Relaxed structures from a DFT study of P on As's site at the As core of the Lomer edge dislocation in GaAs (F-43m)

They can include metastable forms and reference structures, such as a clean host or a free molecule. Learned potentials proposed many of the starting structures, and made any amorphous part.

The defect in the dipole's cell (As279Ga280P), relaxed in r2SCAN:
560
Lattice="19.9079 -20.1493 -2.0116 19.9108 20.1493 1.9971 0 0 16.0337" pbc="T T T"
Ga 19.949 -18.004 -0.007
As 22.043 -16.566 -0.008
As 18.072 -16.512 -0.008
Ga 24.431 -12.284 -0.009
Ga 20.439 -12.249 -0.008
Ga 16.544 -12.141 -0.006
Ga 12.63 -11.978 -0.006
As 26.511 -10.884 -0.01
As 18.531 -10.753 -0.007
As 22.453 -10.812 -0.009
As 10.615 -10.673 -0.004
As 14.638 -10.677 -0.006
Ga 8.632 -6.676 -0.003
Ga 12.598 -6.673 -0.005
Ga 16.498 -6.562 -0.006
Ga 20.367 -6.474 -0.008
Ga 24.377 -6.468 -0.01
Ga 28.467 -6.378 -0.011
Ga 32.582 -6.379 -0.012
As 10.614 -5.362 -0.004
As 6.727 -5.225 -0.003
As 14.503 -5.223 -0.005
As 18.355 -5.035 -0.008
As 22.318 -5.026 -0.009
As 26.356 -4.975 -0.011
As 34.694 -4.977 -0.012
As 30.524 -4.854 -0.012
Ga 9.398 -1.238 -0.004
Ga 11.833 -1.238 -0.004
Ga 5.552 -0.823 -0.001
Ga 15.679 -0.821 -0.007
Ga 1.539 -0.744 0
Ga 19.696 -0.732 -0.014
Ga 23.727 -0.694 -0.009
Ga 37.322 -0.699 -0.014
Ga 27.808 -0.612 -0.015
Ga 33.23 -0.62 -0.012
As 19.553 -19.405 1.997
Ga 18.291 -15.095 1.997
Ga 22.257 -15.142 1.996
As 20.328 -13.673 1.996
As 24.346 -13.737 1.995
As 16.476 -13.518 1.998
Ga 18.53 -9.359 1.997
Ga 22.454 -9.366 1.995
Ga 26.5 -9.394 1.994
Ga 10.615 -9.331 2
Ga 14.627 -9.331 1.998
As 8.603 -8.021 2
As 12.624 -8.015 1.999
As 16.578 -7.931 1.998
As 20.47 -7.898 1.996
As 24.463 -7.929 1.994
As 28.511 -7.876 1.993
Ga 10.614 -4.03 2.001
Ga 6.845 -3.864 2.001
Ga 14.387 -3.862 1.999
Ga 18.163 -3.619 1.994
Ga 22.13 -3.593 1.994
Ga 26.219 -3.518 1.993
Ga 34.83 -3.521 1.992
Ga 30.523 -3.358 1.991
As 8.791 -2.512 2
As 12.439 -2.514 2.001
As 5.12 -2.215 2.003
As 16.111 -2.212 1.997
As 20.052 -2.14 1.992
As 24.059 -2.115 1.994
As 36.992 -2.119 1.991
As 28.217 -2.018 1.99
As 32.827 -2.024 1.992
Ga 8.182 1.909 2.002
Ga 13.05 1.91 1.999
Ga 4.053 2.097 2.004
Ga 17.181 2.099 1.997
Ga 21.194 2.146 1.996
Ga 25.126 2.205 1.993
Ga 35.922 2.206 1.99
Ga 28.792 2.682 1.996
Ga 32.259 2.682 1.992
As 10.616 3.106 2
As 6.239 3.467 2.002
As 14.993 3.466 1.998
As 19.099 3.584 1.996
As 23.069 3.637 1.979
As 26.769 3.932 1.994
As 34.282 3.933 1.991
As 30.526 4.278 1.993
Ga 8.6 7.718 2.001
Ga 12.635 7.717 1.999
Ga 16.712 7.863 1.997
Ga 20.711 7.888 1.99
Ga 24.591 7.995 1.988
Ga 28.511 8.171 1.994
As 10.617 9.242 2
As 14.632 9.264 1.999
As 18.695 9.328 1.995
As 22.611 9.392 1.994
As 26.498 9.462 1.991
Ga 24.644 13.584 1.995
Ga 16.766 13.678 1.999
Ga 20.774 13.671 1.997
As 18.824 15.12 1.997
As 22.786 15.11 1.996
Ga 19.949 -18.004 4.001
As 22.043 -16.566 4
As 18.073 -16.512 4.001
Ga 24.431 -12.284 3.999
Ga 20.439 -12.249 4.001
Ga 16.545 -12.14 4.002
Ga 12.632 -11.977 4.004
As 26.511 -10.884 3.998
As 18.532 -10.753 4.002
As 22.453 -10.812 3.999
As 10.615 -10.673 4.004
As 14.639 -10.676 4.003
Ga 8.63 -6.68 4.005
Ga 12.598 -6.673 4.003
Ga 16.499 -6.561 4.001
Ga 20.367 -6.473 4
Ga 24.377 -6.467 3.998
Ga 28.468 -6.378 3.997
Ga 32.582 -6.378 3.996
As 10.612 -5.365 4.004
As 6.727 -5.226 4.005
As 14.503 -5.223 4.003
As 18.356 -5.033 3.999
As 22.318 -5.025 3.999
As 26.356 -4.974 3.998
As 34.695 -4.978 3.996
As 30.524 -4.853 3.996
Ga 9.398 -1.238 4.004
Ga 11.832 -1.238 4.004
Ga 5.552 -0.823 4.007
Ga 15.678 -0.821 4.002
Ga 1.54 -0.744 4.008
Ga 19.692 -0.74 4
Ga 23.728 -0.697 3.999
Ga 37.323 -0.699 3.995
Ga 27.816 -0.619 3.998
Ga 33.232 -0.621 3.996
As 7.749 0.529 4.006
As 13.481 0.529 4.003
As 3.676 0.694 4.008
As 17.554 0.695 4.001
As 21.587 0.746 4
As 25.622 0.819 3.999
As 35.429 0.817 3.994
As 29.284 1.342 3.998
As 31.772 1.345 3.996
Ga 10.616 4.632 4.004
Ga 6.402 4.91 4.006
Ga 14.831 4.909 4.003
Ga 18.885 5.006 4
Ga 22.852 5.051 3.992
Ga 26.682 5.304 3.998
Ga 34.373 5.307 3.996
Ga 30.527 5.578 3.997
As 8.581 6.213 4.005
As 12.651 6.212 4.004
As 16.795 6.41 4.002
As 20.815 6.473 4
As 24.666 6.627 3.998
As 28.517 6.837 3.998
As 32.537 6.838 3.996
Ga 10.617 10.747 4.004
Ga 14.643 10.754 4.003
Ga 18.691 10.776 4
Ga 22.612 10.786 3.999
Ga 26.512 10.81 3.996
As 16.681 12.216 4.002
As 20.672 12.246 4
As 24.563 12.214 3.998
As 12.631 12.273 4.004
Ga 22.982 16.523 4.001
Ga 19.012 16.552 4.002
As 21.093 18 4.001
As 19.553 -19.405 6.005
Ga 18.291 -15.096 6.005
Ga 22.257 -15.142 6.004
As 20.328 -13.673 6.005
As 24.346 -13.737 6.003
As 16.476 -13.518 6.007
Ga 18.53 -9.358 6.006
Ga 22.454 -9.366 6.003
Ga 26.5 -9.393 6.002
Ga 10.616 -9.331 6.008
Ga 14.627 -9.33 6.007
As 8.603 -8.021 6.011
As 12.624 -8.015 6.007
As 16.579 -7.929 6.007
As 20.47 -7.897 6.005
As 24.463 -7.928 6.003
As 28.511 -7.875 6.002
Ga 10.614 -4.031 6.008
Ga 6.845 -3.864 6.009
Ga 14.387 -3.862 6.007
Ga 18.16 -3.623 6.005
Ga 22.13 -3.595 6.004
Ga 26.22 -3.519 6.002
Ga 34.831 -3.521 6
Ga 30.524 -3.36 6.001
As 8.79 -2.512 6.008
As 12.438 -2.514 6.008
As 5.12 -2.215 6.011
As 16.11 -2.212 6.006
As 20.049 -2.146 6.005
As 24.058 -2.116 6.004
As 36.992 -2.119 5.999
As 28.222 -2.022 6.002
As 32.827 -2.024 6
Ga 8.182 1.909 6.01
Ga 13.049 1.91 6.007
Ga 4.053 2.097 6.012
Ga 17.179 2.098 6.005
Ga 21.192 2.147 6.004
Ga 25.129 2.206 6.004
Ga 35.923 2.206 5.999
Ga 28.795 2.68 6.002
Ga 32.261 2.683 6.001
As 10.615 3.106 6.009
As 6.239 3.467 6.01
As 14.992 3.466 6.007
As 19.097 3.584 6.006
As 23.069 3.637 6.005
As 26.772 3.931 6.003
As 34.283 3.934 6
As 30.527 4.278 6.001
Ga 8.6 7.718 6.009
Ga 12.634 7.717 6.008
Ga 16.711 7.863 6.007
Ga 20.705 7.896 6.005
Ga 24.596 8.004 6.004
Ga 28.512 8.171 6.002
As 10.617 9.242 6.009
As 14.631 9.264 6.008
As 18.69 9.333 6.007
As 22.611 9.393 6.004
As 26.502 9.468 6.003
Ga 24.645 13.582 6.003
Ga 16.767 13.676 6.007
Ga 20.774 13.67 6.006
As 18.824 15.119 6.006
As 22.786 15.109 6.005
Ga 19.949 -18.004 8.009
As 22.043 -16.566 8.008
As 18.072 -16.512 8.009
Ga 24.431 -12.284 8.007
Ga 20.439 -12.249 8.009
Ga 16.544 -12.14 8.011
Ga 12.631 -11.977 8.012
As 26.511 -10.884 8.007
As 18.531 -10.753 8.01
As 22.453 -10.812 8.007
As 10.615 -10.673 8.013
As 14.638 -10.677 8.011
Ga 8.632 -6.676 8.013
Ga 12.598 -6.673 8.012
Ga 16.499 -6.56 8.012
Ga 20.368 -6.473 8.009
Ga 24.377 -6.467 8.007
Ga 28.467 -6.378 8.006
Ga 32.582 -6.378 8.005
As 10.614 -5.362 8.012
As 6.727 -5.225 8.014
As 14.504 -5.223 8.012
As 18.356 -5.033 8.011
As 22.318 -5.025 8.009
As 26.356 -4.974 8.007
As 34.694 -4.977 8.005
As 30.524 -4.853 8.006
Ga 9.398 -1.238 8.012
Ga 11.832 -1.239 8.012
Ga 5.552 -0.823 8.015
Ga 15.678 -0.821 8.01
Ga 1.54 -0.744 8.016
Ga 19.692 -0.741 8.01
Ga 23.728 -0.698 8.008
Ga 37.323 -0.699 8.003
Ga 27.816 -0.619 8.007
Ga 33.231 -0.621 8.004
As 7.749 0.529 8.014
As 13.481 0.529 8.011
As 3.676 0.694 8.016
As 17.554 0.695 8.009
As 21.586 0.746 8.008
As 25.622 0.818 8.009
As 35.429 0.817 8.003
As 29.285 1.341 8.006
As 31.772 1.346 8.005
Ga 10.616 4.632 8.013
Ga 6.402 4.91 8.014
Ga 14.831 4.909 8.011
Ga 18.884 5.006 8.011
Ga 22.852 5.051 8.018
Ga 26.682 5.304 8.007
Ga 34.373 5.307 8.005
Ga 30.527 5.578 8.005
As 8.581 6.213 8.014
As 12.651 6.212 8.012
As 16.795 6.41 8.011
As 20.815 6.473 8.011
As 24.666 6.627 8.008
As 28.517 6.836 8.006
As 32.536 6.838 8.005
Ga 10.617 10.747 8.013
Ga 14.643 10.754 8.012
Ga 18.691 10.776 8.013
Ga 22.612 10.786 8.009
Ga 26.512 10.81 8.011
As 16.68 12.216 8.012
As 20.672 12.246 8.01
As 24.563 12.214 8.008
As 12.63 12.274 8.012
Ga 22.982 16.522 8.009
Ga 19.012 16.552 8.01
As 21.093 18 8.009
As 19.553 -19.405 10.014
Ga 18.29 -15.096 10.014
Ga 22.257 -15.142 10.013
As 20.328 -13.673 10.013
As 24.346 -13.738 10.012
As 16.476 -13.518 10.015
Ga 18.53 -9.359 10.014
Ga 22.454 -9.366 10.012
Ga 26.5 -9.394 10.011
Ga 10.616 -9.33 10.017
Ga 14.627 -9.331 10.015
As 8.605 -8.018 10.018
As 12.624 -8.015 10.016
As 16.578 -7.931 10.015
As 20.47 -7.898 10.013
As 24.464 -7.929 10.011
As 28.511 -7.876 10.01
Ga 10.615 -4.03 10.017
Ga 6.845 -3.864 10.018
Ga 14.387 -3.862 10.016
Ga 18.163 -3.619 10.016
Ga 22.13 -3.593 10.014
Ga 26.219 -3.518 10.011
Ga 34.83 -3.521 10.009
Ga 30.523 -3.358 10.011
As 8.791 -2.512 10.017
As 12.439 -2.513 10.017
As 5.12 -2.215 10.02
As 16.111 -2.212 10.015
As 20.052 -2.14 10.019
As 24.059 -2.115 10.014
As 36.991 -2.118 10.007
As 28.217 -2.018 10.015
As 32.827 -2.024 10.009
Ga 8.182 1.909 10.019
Ga 13.05 1.909 10.015
Ga 4.053 2.097 10.02
Ga 17.181 2.099 10.013
Ga 21.194 2.146 10.012
Ga 25.126 2.205 10.015
Ga 35.922 2.206 10.007
Ga 28.793 2.681 10.008
Ga 32.259 2.682 10.01
As 10.616 3.106 10.017
As 6.239 3.467 10.019
As 14.993 3.466 10.015
As 19.099 3.584 10.015
As 23.069 3.637 10.031
As 26.769 3.931 10.011
As 34.282 3.933 10.009
As 30.526 4.278 10.009
Ga 8.6 7.718 10.018
Ga 12.635 7.717 10.017
Ga 16.712 7.863 10.016
Ga 20.711 7.888 10.02
Ga 24.591 7.995 10.019
Ga 28.511 8.171 10.01
As 10.617 9.242 10.017
As 14.632 9.264 10.016
As 18.695 9.328 10.018
As 22.611 9.392 10.014
As 26.498 9.462 10.016
Ga 24.644 13.584 10.012
Ga 16.766 13.678 10.016
Ga 20.774 13.671 10.014
As 18.824 15.12 10.014
As 22.786 15.11 10.013
Ga 19.947 -18.004 12.018
As 22.042 -16.566 12.017
As 18.07 -16.512 12.018
Ga 24.431 -12.284 12.016
Ga 20.439 -12.249 12.017
Ga 16.545 -12.141 12.019
Ga 12.631 -11.977 12.02
As 26.511 -10.884 12.015
As 18.532 -10.753 12.018
As 22.453 -10.812 12.016
As 10.616 -10.672 12.021
As 14.638 -10.677 12.019
Ga 8.632 -6.676 12.022
Ga 12.598 -6.673 12.02
Ga 16.498 -6.562 12.019
Ga 20.367 -6.474 12.017
Ga 24.377 -6.468 12.015
Ga 28.467 -6.378 12.014
Ga 32.582 -6.379 12.014
As 10.614 -5.362 12.021
As 6.727 -5.224 12.022
As 14.503 -5.223 12.02
As 18.355 -5.035 12.018
As 22.318 -5.026 12.017
As 26.356 -4.975 12.015
As 34.694 -4.977 12.013
As 30.524 -4.854 12.014
Ga 9.398 -1.238 12.021
Ga 11.833 -1.238 12.021
Ga 5.552 -0.823 12.024
Ga 15.679 -0.821 12.019
Ga 1.539 -0.743 12.025
Ga 19.696 -0.732 12.025
Ga 23.727 -0.695 12.017
Ga 37.322 -0.699 12.012
Ga 27.808 -0.612 12.021
Ga 33.23 -0.62 12.013
As 7.749 0.529 12.023
As 13.482 0.529 12.019
As 3.676 0.694 12.025
As 17.556 0.696 12.017
As 21.593 0.756 12.023
As 25.606 0.836 12.031
As 35.427 0.818 12.011
As 29.28 1.344 12.014
As 31.768 1.345 12.014
Ga 10.617 4.632 12.021
Ga 6.402 4.91 12.023
Ga 14.834 4.908 12.02
Ga 18.888 5.008 12.021
Ga 26.683 5.308 12.015
Ga 34.372 5.307 12.013
Ga 30.526 5.577 12.014
As 8.582 6.213 12.022
As 12.653 6.212 12.021
As 16.797 6.41 12.02
As 20.826 6.461 12.027
As 24.658 6.614 12.026
As 28.518 6.838 12.014
As 32.535 6.837 12.014
Ga 10.617 10.747 12.021
Ga 14.643 10.754 12.02
Ga 18.69 10.779 12.019
Ga 22.613 10.787 12.018
Ga 26.514 10.814 12.015
As 16.679 12.217 12.02
As 20.672 12.248 12.018
As 24.564 12.215 12.016
As 12.63 12.273 12.021
Ga 22.982 16.523 12.018
Ga 19.012 16.552 12.019
As 21.093 18 12.018
Ga 22.858 5.014 12.072
As 19.553 -19.405 14.022
Ga 18.29 -15.096 14.022
Ga 22.257 -15.142 14.021
As 20.328 -13.673 14.021
As 24.346 -13.738 14.02
As 16.476 -13.518 14.023
Ga 18.53 -9.359 14.023
Ga 22.454 -9.366 14.02
Ga 26.5 -9.394 14.019
Ga 10.616 -9.33 14.025
Ga 14.627 -9.331 14.023
As 8.605 -8.018 14.027
As 12.624 -8.015 14.024
As 16.578 -7.931 14.023
As 20.47 -7.899 14.021
As 24.463 -7.929 14.02
As 28.511 -7.876 14.019
Ga 10.615 -4.03 14.025
Ga 6.845 -3.864 14.026
Ga 14.387 -3.862 14.024
Ga 18.161 -3.623 14.022
Ga 22.131 -3.595 14.021
Ga 26.218 -3.519 14.019
Ga 34.83 -3.521 14.017
Ga 30.524 -3.36 14.018
As 8.791 -2.512 14.025
As 12.439 -2.513 14.026
As 5.12 -2.215 14.028
As 16.11 -2.213 14.023
As 20.05 -2.146 14.022
As 24.058 -2.115 14.021
As 36.991 -2.118 14.016
As 28.218 -2.02 14.019
As 32.827 -2.024 14.017
Ga 8.182 1.909 14.027
Ga 13.056 1.91 14.024
Ga 4.052 2.097 14.029
Ga 17.195 2.098 14.022
Ga 21.243 2.181 14.02
Ga 35.919 2.207 14.015
Ga 25.072 2.254 14.021
Ga 28.779 2.677 14.018
Ga 32.252 2.684 14.018
As 10.619 3.106 14.025
As 6.239 3.467 14.027
As 15.003 3.466 14.024
As 19.117 3.584 14.022
P 23.061 3.636 14.021
As 26.759 3.936 14.019
As 34.277 3.933 14.017
As 30.514 4.276 14.018
Ga 8.6 7.718 14.026
Ga 12.634 7.717 14.025
Ga 16.712 7.864 14.023
Ga 20.704 7.894 14.022
Ga 24.6 8.004 14.02
Ga 28.512 8.172 14.019
As 10.617 9.242 14.025
As 14.631 9.264 14.024
As 18.691 9.333 14.023
As 22.611 9.392 14.021
As 26.504 9.47 14.02
Ga 24.645 13.584 14.02
Ga 16.766 13.678 14.024
Ga 20.774 13.672 14.022
As 18.824 15.121 14.023
As 22.786 15.11 14.022
As 7.749 0.529 16.031
As 13.482 0.529 16.028
As 3.676 0.694 16.033
As 17.556 0.696 16.026
As 21.593 0.756 16.018
As 25.606 0.837 16.011
As 35.428 0.817 16.02
As 29.279 1.345 16.024
As 31.767 1.344 16.021
Ga 10.617 4.632 16.029
Ga 6.402 4.91 16.031
Ga 14.834 4.908 16.027
Ga 18.888 5.008 16.024
Ga 22.858 5.014 15.971
Ga 26.682 5.308 16.024
Ga 34.372 5.306 16.021
Ga 30.526 5.577 16.022
As 8.582 6.213 16.03
As 12.653 6.212 16.029
As 16.797 6.41 16.027
As 20.827 6.461 16.017
As 24.658 6.615 16.014
As 28.518 6.838 16.024
As 32.535 6.837 16.021
Ga 10.617 10.747 16.03
Ga 14.643 10.754 16.028
Ga 18.69 10.778 16.027
Ga 22.613 10.787 16.024
Ga 26.514 10.814 16.025
As 16.679 12.217 16.028
As 20.672 12.247 16.026
As 24.564 12.215 16.024
As 12.63 12.273 16.029
Ga 22.982 16.523 16.026
Ga 19.012 16.552 16.027
As 21.093 18 16.026
